Relaxed structures from a DFT study of the Ga vacancy at the perfect basal screw dislocation in GaN (P63mc)

They can include metastable forms and reference structures, such as a clean host or a free molecule. Learned potentials proposed many of the starting structures, and made any amorphous part.

The defect in the dipole's cell (Ga287N288, net moment 1 μB), relaxed in r2SCAN:
575
Lattice="16.6421 -15.5336 1.5917 16.5744 15.5336 -1.592 0 0 12.7345" pbc="T T T"
N 23.271 7.447 -0.734
Ga 10.374 8.065 -0.589
Ga 21.433 8.093 -0.557
N 21.421 4.899 -0.476
N 12.216 7.438 -0.455
N 21.436 10.045 -0.51
Ga 12.222 5.491 -0.414
Ga 17.736 5.514 -0.368
N 17.74 7.461 -0.43
Ga 15.899 8.092 -0.4
N 15.904 10.04 -0.379
Ga 12.223 10.659 -0.438
Ga 17.741 10.682 -0.393
N 15.902 4.867 -0.336
N 17.739 12.631 -0.305
Ga 15.901 13.267 -0.257
N 12.203 2.26 -0.2
N 17.716 2.282 -0.21
Ga 15.883 2.918 -0.187
Ga 17.722 0.334 0.046
N 15.904 -0.318 0.101
Ga 12.237 0.315 0.161
N 3.863 2.277 0.225
Ga 29.753 2.916 0.24
N 17.762 -2.903 0.302
Ga 15.925 -2.268 0.277
N 12.244 -2.918 0.373
Ga 21.49 -2.263 0.394
N 10.428 -0.324 0.365
N 26.004 2.227 0.398
Ga 10.413 -2.267 0.518
N 10.402 -5.497 0.638
Ga 7.609 2.902 0.573
N 7.612 4.85 0.63
Ga 26.044 5.485 0.611
Ga 23.317 -4.838 0.723
N 23.316 -2.882 0.745
Ga 24.202 8.09 0.842
Ga 6.7 -4.844 0.918
Ga 24.199 2.866 0.856
N 24.206 4.83 0.879
N 27.031 -5.526 1.005
N 6.689 -2.89 0.956
Ga 9.443 5.482 0.981
N 9.433 7.432 0.985
Ga 20.489 5.534 1.12
N 20.499 7.475 1.051
Ga 13.139 8.079 1.145
Ga 20.504 10.682 1.102
Ga 4.853 -2.268 1.178
Ga 27.053 -2.283 1.195
N 9.393 2.246 1.241
N 13.147 4.855 1.198
N 18.657 4.882 1.229
Ga 14.981 5.502 1.248
N 14.98 7.451 1.193
Ga 18.658 8.103 1.157
N 13.146 10.025 1.157
N 18.663 10.05 1.19
Ga 14.979 10.675 1.218
N 28.884 -2.932 1.276
Ga 6.642 0.352 1.326
N 20.461 2.297 1.253
N 14.985 12.623 1.321
Ga 18.657 13.27 1.297
N 4.838 -0.318 1.406
N 27.109 -0.349 1.432
N 14.966 2.271 1.424
Ga 13.132 2.909 1.382
Ga 18.628 2.934 1.356
N 32.552 -0.318 1.515
Ga 1.158 0.331 1.514
Ga 28.89 0.317 1.518
N 18.672 -0.311 1.644
Ga 20.474 0.36 1.567
Ga 14.989 0.322 1.677
N 15.013 -13.258 1.76
Ga 18.683 -12.609 1.773
N 13.169 -0.324 1.767
N 28.817 2.269 1.82
N 18.698 -10.658 1.926
Ga 15.014 -10.028 1.935
N 15.005 -2.91 1.886
Ga 13.168 -2.273 1.937
Ga 18.699 -2.264 1.876
Ga 9.444 0.317 1.949
Ga 4.794 2.928 1.856
N 13.179 -10.669 1.998
Ga 20.534 -10.017 2.014
N 15.007 -8.078 1.995
Ga 18.697 -7.434 2.014
N 18.702 -5.483 1.993
Ga 15.007 -4.859 1.983
N 20.541 -2.887 1.993
N 6.59 2.243 2.039
Ga 26.972 2.886 1.982
N 20.535 -8.069 2.109
Ga 13.166 -7.449 2.058
N 13.17 -5.499 2.064
Ga 20.543 -4.843 2.073
N 9.461 -8.092 2.219
Ga 9.472 -4.853 2.241
N 9.462 -2.903 2.152
N 26.984 4.843 2.166
Ga 6.662 5.488 2.212
Ga 24.239 -7.449 2.338
N 24.252 -5.495 2.331
N 24.52 -0.416 2.318
Ga 24.304 -2.281 2.394
N 23.27 7.446 2.449
N 7.633 -5.489 2.485
Ga 7.64 -2.253 2.537
N 23.18 2.319 2.526
Ga 23.274 5.488 2.489
Ga 26.103 -4.887 2.59
N 10.389 4.845 2.61
Ga 10.374 8.064 2.593
Ga 21.434 8.099 2.63
N 26.119 -2.96 2.734
N 21.417 4.906 2.707
N 12.215 7.438 2.73
N 21.437 10.05 2.675
Ga 12.218 10.661 2.746
N 3.921 -2.899 2.769
N 7.689 -0.311 2.759
Ga 10.377 2.902 2.831
Ga 21.368 2.972 2.81
Ga 12.222 5.491 2.77
Ga 17.734 5.515 2.821
N 17.737 7.463 2.756
Ga 15.897 8.093 2.786
N 15.9 10.042 2.808
Ga 17.736 10.686 2.794
Ga 29.79 -2.273 2.898
Ga 23.087 0.454 2.927
N 15.902 4.866 2.85
N 17.732 12.635 2.883
Ga 15.891 13.269 2.932
Ga 3.9 0.342 3.05
N 12.204 2.26 2.985
N 17.721 2.278 2.975
Ga 15.888 2.916 2.999
N 2.078 -0.314 3.082
N 29.811 -0.325 3.097
Ga 26.105 0.278 3.078
Ga 31.624 0.325 3.126
N 21.398 -0.305 3.227
Ga 17.753 0.33 3.225
N 17.765 -13.256 3.345
N 15.926 -0.317 3.278
Ga 12.238 0.316 3.345
Ga 15.934 -12.615 3.362
N 3.862 2.277 3.409
Ga 29.751 2.914 3.413
N 15.94 -10.665 3.513
Ga 17.774 -10.022 3.523
N 17.771 -2.899 3.478
Ga 15.931 -2.267 3.457
N 10.428 -0.323 3.548
N 21.463 -10.656 3.607
Ga 12.244 -10.038 3.609
N 17.772 -8.072 3.598
Ga 15.932 -7.441 3.585
N 15.935 -5.491 3.577
Ga 17.773 -4.85 3.573
N 12.244 -2.917 3.556
Ga 21.488 -2.263 3.588
N 26.014 2.241 3.578
N 12.236 -8.085 3.656
Ga 21.466 -7.437 3.716
N 21.475 -5.485 3.687
Ga 12.243 -4.864 3.659
Ga 10.413 -2.266 3.701
Ga 10.397 -7.448 3.795
N 10.403 -5.496 3.819
Ga 7.608 2.904 3.756
N 7.611 4.853 3.814
Ga 26.05 5.494 3.787
N 23.302 -8.093 3.903
Ga 23.314 -4.843 3.901
N 23.306 -2.893 3.949
Ga 24.205 8.098 4.019
Ga 6.701 -4.841 4.1
N 6.689 -2.888 4.139
Ga 24.209 2.888 4.058
N 24.213 4.851 4.066
N 27.028 -5.528 4.193
Ga 9.444 5.48 4.164
N 9.433 7.43 4.169
N 20.498 7.477 4.237
Ga 20.489 5.535 4.307
Ga 13.137 8.083 4.33
Ga 18.658 8.103 4.342
N 13.139 10.031 4.344
Ga 20.504 10.684 4.286
Ga 4.854 -2.268 4.36
Ga 27.038 -2.283 4.373
N 9.392 2.247 4.424
N 20.467 2.29 4.446
N 13.148 4.854 4.383
N 18.659 4.879 4.413
Ga 14.982 5.501 4.434
N 14.978 7.451 4.378
N 18.664 10.051 4.373
Ga 14.974 10.678 4.404
N 28.872 -2.929 4.463
Ga 6.643 0.353 4.508
Ga 18.638 2.927 4.545
N 14.966 12.629 4.51
Ga 18.658 13.271 4.48
N 4.839 -0.317 4.589
N 27.088 -0.344 4.629
N 14.97 2.27 4.608
Ga 13.135 2.908 4.566
N 32.529 -0.316 4.71
Ga 1.143 0.33 4.703
Ga 28.874 0.318 4.707
N 18.678 -0.311 4.835
Ga 20.496 0.352 4.813
N 15.012 -13.259 4.939
N 13.175 -0.323 4.948
Ga 14.999 0.32 4.856
Ga 18.68 -12.61 4.959
N 28.83 2.27 4.997
Ga 4.795 2.929 5.04
N 18.696 -10.66 5.111
Ga 15.015 -10.029 5.116
N 15.008 -2.909 5.066
Ga 13.171 -2.272 5.119
Ga 18.694 -2.262 5.061
Ga 9.444 0.318 5.133
Ga 27.001 2.908 5.142
N 13.18 -10.67 5.177
Ga 20.533 -10.02 5.196
N 15.009 -8.079 5.177
Ga 13.168 -7.447 5.238
Ga 18.693 -7.436 5.197
N 13.172 -5.498 5.246
N 18.698 -5.487 5.176
Ga 15.01 -4.858 5.165
N 20.533 -2.895 5.175
N 6.59 2.245 5.222
N 20.533 -8.073 5.29
Ga 20.535 -4.848 5.254
N 9.462 -2.9 5.334
N 26.996 4.863 5.342
N 9.465 -8.084 5.4
Ga 9.473 -4.849 5.423
Ga 6.662 5.489 5.397
Ga 24.24 -7.461 5.516
N 24.251 -5.506 5.509
Ga 24.289 -2.245 5.571
N 23.269 7.47 5.628
N 7.635 -5.483 5.667
Ga 7.64 -2.252 5.721
N 24.444 -0.396 5.675
N 23.199 2.325 5.722
Ga 23.27 5.524 5.658
Ga 26.095 -4.882 5.769
N 10.387 4.847 5.794
Ga 10.372 8.063 5.774
Ga 21.43 8.102 5.817
N 26.097 -2.954 5.916
N 7.689 -0.311 5.942
N 21.427 4.908 5.888
N 12.212 7.44 5.913
N 17.74 7.459 5.941
N 21.436 10.052 5.86
Ga 12.21 10.672 5.93
N 3.921 -2.898 5.952
Ga 10.376 2.903 6.014
Ga 21.398 2.966 5.987
N 15.906 4.865 6.035
Ga 12.221 5.491 5.953
Ga 17.741 5.509 6.008
Ga 15.899 8.092 5.969
N 15.902 10.041 5.988
Ga 17.739 10.684 5.977
Ga 29.766 -2.268 6.088
N 17.735 12.633 6.064
Ga 15.896 13.269 6.111
Ga 3.901 0.343 6.231
Ga 26.077 0.305 6.248
N 12.203 2.26 6.166
N 17.727 2.276 6.162
Ga 15.893 2.914 6.184
N 2.08 -0.314 6.261
N 29.75 -0.32 6.313
Ga 31.588 0.322 6.325
N 21.396 -0.317 6.44
Ga 17.755 0.325 6.413
N 17.758 -13.257 6.53
Ga 15.924 -12.619 6.548
N 15.923 -0.317 6.46
Ga 12.238 0.315 6.525
Ga 15.93 -2.267 6.64
Ga 23.127 0.504 6.551
N 3.861 2.278 6.592
Ga 29.738 2.906 6.607
N 15.935 -10.668 6.698
Ga 17.771 -10.025 6.707
N 12.246 -2.916 6.738
N 17.767 -2.903 6.661
N 10.429 -0.322 6.731
N 26.058 2.279 6.735
N 21.463 -10.654 6.791
Ga 12.255 -10.032 6.789
N 12.242 -8.08 6.838
N 17.77 -8.075 6.782
Ga 15.93 -7.442 6.769
N 15.933 -5.493 6.76
Ga 12.246 -4.862 6.842
Ga 17.772 -4.852 6.757
Ga 21.453 -2.253 6.775
Ga 21.458 -7.45 6.899
N 21.46 -5.498 6.87
Ga 10.414 -2.266 6.884
Ga 7.608 2.904 6.94
Ga 10.405 -7.438 6.973
N 10.405 -5.489 7.001
N 7.611 4.854 6.998
Ga 26.082 5.527 6.967
N 23.301 -8.087 7.089
Ga 23.291 -4.895 7.062
N 23.285 -2.915 7.118
Ga 24.3 3.024 7.107
N 24.236 4.931 7.234
Ga 24.207 8.097 7.206
Ga 6.701 -4.842 7.284
N 6.69 -2.888 7.323
Ga 9.442 5.483 7.348
N 27.02 -5.521 7.376
N 9.43 7.438 7.352
N 20.505 7.46 7.425
Ga 4.855 -2.267 7.543
Ga 20.508 5.51 7.496
Ga 13.137 8.084 7.51
Ga 18.664 8.096 7.525
N 13.141 10.034 7.52
Ga 20.505 10.687 7.47
Ga 26.993 -2.256 7.551
N 9.392 2.247 7.607
N 20.488 2.255 7.623
N 13.147 4.855 7.564
N 18.672 4.868 7.6
Ga 14.98 5.501 7.615
N 14.977 7.452 7.559
N 18.667 10.046 7.555
Ga 14.978 10.676 7.585
N 28.831 -2.91 7.655
Ga 6.644 0.353 7.691
Ga 13.133 2.908 7.747
Ga 18.657 2.911 7.73
N 14.976 12.625 7.686
Ga 18.66 13.271 7.662
N 4.839 -0.316 7.771
N 14.965 2.268 7.788
N 26.914 -0.32 7.9
N 32.541 -0.317 7.879
Ga 1.149 0.331 7.879
Ga 28.783 0.312 7.936
N 18.659 -0.317 8.023
Ga 14.991 0.319 8.035
Ga 20.518 0.296 8.05
N 15 -13.261 8.128
Ga 18.679 -12.611 8.142
N 13.169 -0.324 8.13
N 15.006 -2.91 8.249
Ga 18.691 -2.263 8.248
N 28.805 2.265 8.197
Ga 4.795 2.929 8.224
N 18.695 -10.661 8.294
Ga 15.01 -10.032 8.301
Ga 15.008 -4.859 8.349
Ga 13.17 -2.272 8.302
Ga 9.444 0.317 8.316
Ga 26.98 2.902 8.348
N 13.174 -10.675 8.365
Ga 20.531 -10.023 8.382
N 15.007 -8.081 8.362
Ga 13.167 -7.446 8.424
Ga 18.69 -7.439 8.382
N 13.17 -5.497 8.43
N 18.695 -5.491 8.361
Ga 20.532 -4.849 8.445
N 20.524 -2.91 8.358
N 23.763 0.963 8.449
N 6.59 2.245 8.405
N 20.53 -8.077 8.476
N 9.463 -2.901 8.518
N 26.987 4.856 8.534
N 9.476 -8.063 8.582
Ga 9.475 -4.851 8.608
Ga 6.662 5.489 8.581
Ga 24.235 -7.454 8.706
N 24.239 -5.479 8.705
Ga 24.215 -2.635 8.756
N 23.37 2.265 8.802
N 23.271 7.459 8.817
N 7.636 -5.484 8.852
Ga 7.641 -2.253 8.904
Ga 23.283 5.513 8.857
Ga 26.107 -4.909 8.963
N 10.387 4.847 8.976
Ga 10.374 8.064 8.962
Ga 21.434 8.103 8.998
N 21.437 10.051 9.042
N 3.922 -2.897 9.135
N 26.064 -2.927 9.105
N 7.689 -0.311 9.125
N 21.461 4.835 9.072
Ga 12.221 5.492 9.136
N 12.214 7.441 9.095
N 17.739 7.457 9.121
Ga 12.222 10.666 9.114
Ga 10.376 2.903 9.197
Ga 21.419 2.873 9.16
N 15.903 4.864 9.216
Ga 17.737 5.508 9.183
Ga 15.899 8.091 9.151
N 15.904 10.04 9.17
Ga 17.741 10.681 9.159
N 17.738 12.631 9.245
Ga 29.781 -2.266 9.262
N 12.203 2.26 9.349
N 17.717 2.272 9.339
Ga 15.9 13.269 9.291
N 2.082 -0.313 9.441
Ga 3.903 0.343 9.413
Ga 15.886 2.914 9.362
N 29.796 -0.321 9.457
Ga 31.614 0.326 9.487
N 15.904 -0.321 9.644
N 21.398 -0.328 9.646
Ga 17.727 0.321 9.585
Ga 25.924 0.374 9.598
N 17.758 -13.256 9.713
Ga 15.925 -12.616 9.73
Ga 12.237 0.315 9.709
N 17.763 -2.906 9.848
Ga 15.926 -2.27 9.825
N 3.862 2.277 9.775
Ga 29.742 2.916 9.79
N 15.935 -10.667 9.881
Ga 17.771 -10.024 9.891
N 15.931 -5.494 9.945
Ga 17.769 -4.854 9.941
N 12.245 -2.916 9.922
N 10.428 -0.323 9.915
N 21.462 -10.654 9.976
Ga 12.25 -10.034 9.978
N 12.24 -8.082 10.024
N 17.769 -8.075 9.968
Ga 15.929 -7.443 9.953
Ga 12.246 -4.862 10.027
Ga 21.446 -2.203 9.954
N 26.029 2.289 9.977
Ga 21.455 -7.452 10.086
N 21.455 -5.503 10.061
Ga 10.413 -2.267 10.069
Ga 7.608 2.903 10.123
Ga 10.403 -7.439 10.167
N 10.405 -5.49 10.19
N 7.612 4.853 10.181
Ga 26.056 5.493 10.16
N 23.3 -8.087 10.274
Ga 23.28 -4.897 10.308
N 23.262 -2.922 10.336
Ga 24.236 2.915 10.416
N 24.212 4.858 10.426
Ga 24.205 8.093 10.395
Ga 6.702 -4.842 10.469
N 6.69 -2.888 10.507
Ga 9.444 5.48 10.532
N 9.435 7.431 10.536
N 27.028 -5.519 10.558
N 20.505 7.455 10.595
Ga 4.855 -2.267 10.727
N 13.146 4.855 10.747
Ga 20.505 5.505 10.658
N 14.979 7.45 10.742
Ga 13.139 8.08 10.695
Ga 18.664 8.094 10.705
N 13.147 10.027 10.704
N 18.667 10.044 10.739
Ga 20.505 10.684 10.653
N 28.866 -2.924 10.825
Ga 27.046 -2.242 10.756
N 9.393 2.247 10.791
N 20.459 2.285 10.802
N 18.663 4.878 10.777
Ga 14.98 5.501 10.797
Ga 14.982 10.675 10.768
Ga 18.66 13.27 10.845
Ga 6.644 0.353 10.875
Ga 13.132 2.908 10.931
Ga 18.63 2.929 10.901
N 14.986 12.623 10.868
N 4.839 -0.317 10.954
N 27.112 -0.318 10.992
N 14.965 2.269 10.972
N 32.547 -0.316 11.057
Ga 1.155 0.332 11.061
Ga 20.419 0.327 11.094
Ga 28.891 0.328 11.078
N 18.614 -0.319 11.215
Ga 14.988 0.32 11.223
N 15.004 -13.258 11.31
Ga 18.68 -12.609 11.324
N 13.167 -0.324 11.316
N 15.005 -2.91 11.436
Ga 18.686 -2.267 11.433
N 28.825 2.277 11.381
Ga 4.795 2.928 11.407
N 13.176 -10.67 11.549
N 18.696 -10.66 11.478
Ga 15.012 -10.029 11.486
N 15.007 -8.08 11.547
N 18.693 -5.489 11.547
Ga 15.008 -4.859 11.534
Ga 13.168 -2.273 11.488
Ga 9.444 0.317 11.5
Ga 20.532 -10.021 11.568
Ga 13.167 -7.448 11.609
Ga 18.692 -7.437 11.567
N 13.17 -5.499 11.615
Ga 20.529 -4.844 11.631
N 20.523 -2.901 11.554
N 24.57 -0.408 11.638
N 6.591 2.243 11.589
Ga 26.989 2.899 11.563
N 20.531 -8.074 11.666
N 9.462 -2.902 11.703
N 26.986 4.851 11.725
N 9.466 -8.087 11.768
Ga 9.473 -4.851 11.794
Ga 6.662 5.488 11.765
Ga 24.241 -7.459 11.895
N 24.255 -5.505 11.891
Ga 24.31 -2.276 11.927
N 7.635 -5.487 12.037
N 23.186 2.326 12.027
Ga 23.273 5.493 12.044
Ga 26.103 -4.879 12.145
Ga 7.64 -2.253 12.089
Ga 23.031 0.434 12.083
N 10.388 4.846 12.161
N 3.922 -2.899 12.319
N 26.119 -2.949 12.283
N 7.689 -0.311 12.31
Ga 21.366 2.966 12.348
Ga 29.792 -2.27 12.446
Ga 10.376 2.902 12.382
N 2.082 -0.314 12.626
N 29.822 -0.324 12.642
Ga 3.904 0.342 12.598
Ga 26.084 0.268 12.648
Ga 31.633 0.326 12.675
N 21.424 -0.305 12.755
N 17.761 -13.256 12.896
Ga 15.929 -12.615 12.912
N 15.937 -10.665 13.065
Ga 17.772 -10.022 13.075
Ga 15.93 -7.441 13.138
N 15.931 -5.492 13.13
Ga 17.769 -4.852 13.126
N 21.463 -10.656 13.159
Ga 12.248 -10.036 13.163
N 12.237 -8.084 13.208
N 17.77 -8.073 13.153
N 21.478 -5.484 13.239
Ga 12.243 -4.865 13.211
Ga 10.397 -7.45 13.35
Ga 21.468 -7.436 13.268
N 23.302 -8.094 13.458
